Calculated properties

Mg2O8P2Sr [P-3, #147], (10-11) facet, 7.8 Å slab by r2SCAN -> ionization potential 6.63 eV
H6OsSr2 [Fm-3m, #225], (1 1 0) facet, 5.3 Å slab by PBEsol -> ionization potential 3.69 eV